Simulation summary

Compound	Symmetry	System	Method	Remark	Result	experiment
Al3 As6 B2 Ga1	P31m	-	revTPSS	-	average volume per atom 19.6 A^3/atom	-
Al1 Li1 O6 Zr2	Pmm2	-	DFT (PBE)	-	cell parameter a 3.470 Å; unit cell dimension b 9.347 Å; length of lattice vector c 4.050 Å; density ρ 3.949 g/cc; average nearest-neighbor distance ⟨d_NN⟩ 1.984 Å	-
Sc2Sb2SeS3Te2	-	sheet	DFT (PBE)	-	computed energy gap 1.47 eV	-
rock-salt GaAs	Fm-3m	-	GFN1-xTB (tight binding)	-	bulk modulus K 68 GPa	GaAs (F-43m): bulk modulus = 74.8 GPa (single crystal, 300 K, from single-crystal elastic constants)
phosphorus pentafluoride	P6_3/mmc	-	HSE06@PBE	-	computed lowest direct band-gap energy E_dir 10.10 eV	-
InAl2As2Bi	P3m1	-	PET-OMAD-S (machine-learned potential)	without LO-TO splitting	top zone-centre optical mode 336 cm⁻¹	-
SnGe4STe4	R3m	+0.75% biaxial strain in the (11-20) plane	rev-vdW-DF2	-	energy relative to the unstrained structure 0.660 meV atom⁻¹; mean in-plane stress (negative in compression) 0.573 GPa	-
Au1 Cu1 Ga2 O4	P-6m2	at p = 6 GPa	PET-OMat-S (machine-learned potential)	-	average volume per atom 11.5 A^3/atom	-